Computed values

## the intermediate in the aqueous cleavage of the Ti-O bond of Ti(OH)3-OTi(OH)3 (a cluster model of TiO2) by HBr, 3 further explicit waters, etchant at 1 mol/L, its parts already together, a path on which the metal first binds the new group; at this point: with the bond whole and a new group other than water on the metal
B3LYP-D4/C-PCM results
distance between the central Ti and the leaving O: 2.047 angstrom
Ti–Br distance to the incoming group: 2.596 angstrom
angle subtended at the central atom by the added group and the leaving group: 152 deg

## second intermediate in the aqueous cleavage of the Ti-O bond of TiF3-OTi(OH)3 (a cluster model of TiO2) by F⁻, 3 further explicit waters, etchant at 1 mol/L, a path on which the metal first binds the new group; at this point: with the bond whole and a new group other than water on the metal
B3LYP-D4/C-PCM results
distance between the central Ti and the leaving O: 2.025 angstrom